B3 AlSb was studied in PBE+D3(BJ), where its electron effective mass m* equals 0.31 mₑ. When it is measured, the electron mass is 0.39 m_e (300 K).
A sheet of InGaSe2 (two layers, turned 180°, Se over a hollow) was studied in PBEsol+D3(BJ) (remark: doubtful), where its conduction band minimum below the vacuum level equals 4.63 eV.
Within PBE, orthorhombic NiFe2B3 (Cmcm) is found to have a lattice parameter a of 2.866 Å, a b lattice parameter of 7.310 Å, a cell length c of 9.093 Å, a theoretical density of 7.072 g cm⁻³, an average nearest-neighbour interatomic distance of 1.964 Å and an average nearest-neighbor distance around Ni (CN = 7) of 2.143 Å.
Within vdW-DF-cx, Nb6IrAu (P-4m2) (2 + 2 superlattice) is found to have an average DOS within approximately ±0.4 eV of the Fermi level of 0.958 states/eV per atom.
Within PBE, triclinic BiGaSb2Se6 (P1) (1/1 SL) is found to have an average nearest-neighbor distance around Ga (CN = 3) of 2.432 Å.
orthorhombic ordered MnAs0.5P0.5 (Pmc2_1) (1/1 SL) was studied in WC, where its total magnetic moment per atom equals 0.75 Bohr magnetons per atom.
Within HSE06, an atomically thin sheet of BN (two monolayers in the same orientation, nitrogen above boron) (remark: doubtful: the step to a band edge, which was taken from another method's bands, may not hold here) is found to have an ionization potential of 6.50 eV.
Within r2SCAN, In2PSb (R3m) is found to have an average DOS within approximately ±0.4 eV of the Fermi level of 0.054 states/eV per atom.
Within GLLB-SC, an atomically thin sheet of PbSb2Te4 (bilayer, 0° twist, Te atop Te) is found to have a calculated band gap E_g of 1.14 eV.
Within GW (G0W0 from PBE), monoclinic ordered In0.25Ga0.5Al0.25As (Pm) is found to have a calculated band gap E_g of 0.96 eV.
Within HSE06@PBE, a sheet of GeBi2Te4 (two layers, parallel, Te over a deeper Te) is found to have a calculated band gap E_g of 0.96 eV.
Within GW (G0W0 from PBE), monoclinic ordered Al0.5In0.5N (Cm) is found to have a calculated band gap E_g of 1.92 eV. When Al0.5In0.5N (alloy, wurtzite, P63mc) is measured, the optical gap is 2.56 eV (film, sputtered on sapphire, degenerate n-type 10^20-10^21 cm-3, Burstein-Moss shifted).